DFT results

1L-GaSe in contact with TaSe2
functional: r2SCAN+rVV10 with HSE06 band edges
remark: this method failed a lab check: a barrier's change between two contacts, against spectra
Φ_Bn: 2.055 eV
Φ_Bp: 0.932 eV

Au (001) on top of BaO-terminated BaZrO3 (001)
functional: r2SCAN+rVV10 with HSE06 band edges
Φ_Bn: 2.34 eV

phosphorus replacing silicon at the interface between TiN(001) and Si(001), areal density 1.35 × 10¹⁴ cm⁻²
functional: HSE06
remark: an idealized interface; the same calculation in r2SCAN failed its lab check
n-type Schottky barrier Φ_Bn: 0.35 eV
barrier height for hole injection from the contact: 0.80 eV

Ti5Si3/β-Ga2O3 (001) contact
functional: r2SCAN with HSE06 band edges
remark: this method failed its lab check
Φ_Bn: 0.00 eV
Φ_Bp: 4.18 eV

CuPd (110) on top of B2O3 (01−11)
functional: r2SCAN+rVV10 with HSE06 band edges
Φ_Bn: 3.57 eV

P-Ti3AlC (100)/monoclinic Ga2O3 (100) contact
functional: r2SCAN+rVV10 with HSE06 band edges
remark: this method failed a lab check: a barrier's change between two metals on one substrate
Φ_Bn: 0.02 eV
Φ_Bp: 4.14 eV

TiC/α-Ga2O3 (0001) contact
functional: r2SCAN with HSE06 band edges
remark: this method failed its lab check
Φ_Bn: -0.12 eV
Φ_Bp: 4.75 eV

EuSi2/SiGe (100) contact
functional: r2SCAN with HSE06 band edges
Φ_Bn: 0.80 eV
Φ_Bp: 0.23 eV

YSb on ZnTe(110)
functional: r2SCAN with HSE06 band edges
remark: this method failed a lab check: a barrier's change between two contacts on one III–V crystal; this method failed a lab check: a barrier's change between two nitrides or other such compounds on Si or Ge
Φ_Bn: 0.01 eV
Φ_Bp: 1.95 eV

CuAu (101) on top of NaF (001)
functional: r2SCAN+rVV10 with HSE06 band edges
Φ_Bn: 4.38 eV

I41md NbAs(001) on I-42d AgGaSe2(110)
functional: r2SCAN+rVV10 with HSE06 band edges
remark: this method failed a lab check: a barrier's change between two metals on one substrate
Φ_Bn: -0.03 eV
Φ_Bp: 1.42 eV

L12-ordered CuAu3 (110)/mullite-type Bi2Al4O9 (010) contact
functional: r2SCAN+rVV10 with HSE06 band edges
remark: this method failed a lab check: a barrier's change between two metals on one substrate
Φ_Bn: 0.95 eV
Φ_Bp: 2.91 eV